According to r2SCAN, La incorporated on the Si sublattice (LaSi) in zinc-blende silicon carbide (electrically neutral, paramagnetic with 1 unpaired e⁻) has a La self-force constant along the softest principal axis of 15.4 eV/Å², an intermediate principal value of the onsite force-constant tensor Φii of the lanthanum atom of 15.4 eV/Å² and an on-site force constant of La along the stiffest direction of 20.4 eV/Å².

According to r2SCAN, La at a substitutional site (LaC) in cubic diamond (carbon) (in the q = -1 charge state) has a La self-force constant (same in all directions) of 34.9 eV/Å².